DFT results

| crystal | symmetry | system | method | remark | magnetic moment per atom [Bohr magnetons per atom] |
|---|---|---|---|---|---|
| Fe3N2 | I4/mmm | spins ferromagnetic | HSE | - | 2.12 |
| trigonal VP2O6F2 | P-3 | - | r2SCAN+SOC | - | 0.09 |
| Hf4Fe4Cu2Rh2AlIn3 | Fmm2 | - | r²SCAN | not the ground state | 0.35 |
| CoPdAu2In | P3m1 | +2% uniaxial strain along [0001] | HISS | - | 0.00 |
| tetragonal VHf3O8 | P-4m2 | - | TPSS | - | 0.08 |
| C10H8Cl2CuI2N2 | P-1 | +1.5% uniaxial strain along [100] | r2SCAN+D3(BJ) | - | 0.04 |
| orthorhombic CdErCsTe3 | Cmcm | under uniaxial strain of +0.75% in the [001] direction | r²SCAN | - | 0.50 |
| rhombohedral CoIr2Zr4 | R-3m | +2% isotropic strain within the (0001) plane | GGA-PBEsol | - | 0.14 |
| Hf2VS6 | R-3 | at 3 GPa | r2SCAN+rVV10 | - | 0.11 |
| rhombohedral IrAgCuBr6 | R3 | under biaxial strain of +2.4% in the (0001) plane, other dimensions fixed | HSE06+D3(BJ) | - | 0.11 |
| tetragonal Ni4Rh | I4/mmm | +1% isotropic strain within the (001) plane | GGA-PBEsol | - | 0.65 |
| triclinic C10H24Cu2N4O8 | P-1 | at 2 GPa | SCAN+rVV10 | not the ground state | 0.04 |
| hexagonal Ni7Fe2 | P-62m | +2.4% isotropic strain within the (10-10) plane | r²SCAN | - | 1.17 |
| tetragonal MnMgSe2 | P4/mmm | at 10 GPa | MS-B86bl | not the ground state | 1.22 |
| monoclinic SnVS2Se2 | Pm | +3% isotropic strain within the (100) plane | r2SCAN+rVV10 | - | 0.15 |
| rhombohedral HgZn3MnZr | R3m | - | GGA-PBEsol | - | 0.20 |